{"formula": "gaseous Ru(CH3CH(CH3)O)F4", "xc": "PW6B95-D3(BJ)//ωB97X-D3(BJ)", "energy of the doublet relative to the quartet [kJ/mol]": 35.3}